Simulation summary

the reaction AlHCl2* → AlCl2* + H* on Al/Cu-terminated η2-CuAl(001) (axes b < c < a) / rev-vdW-DF2 / Al-H distance in the transition state (breaking bond): 2.85 Å / magnitude of the transition state's imaginary frequency (rigid slab): 265 cm-1 / net Bader charge on the adsorbate in the transition state: -0.93 e / zero-point correction to the forward barrier: -0.05 eV
reaction AlH(acac)* → Al(acac)* + H* on Al-terminated Ni2Al3(10-11), acac: acetylacetonate / rev-vdW-DF2 (remark: an earlier saddle may be higher) / Al-H distance in the transition state (breaking bond): 3.44 Å / magnitude of the transition state's imaginary frequency (rigid slab): 286 cm-1 / net Bader charge on the adsorbate in the transition state: -2.34 e / zero-point correction to the forward barrier: -0.07 eV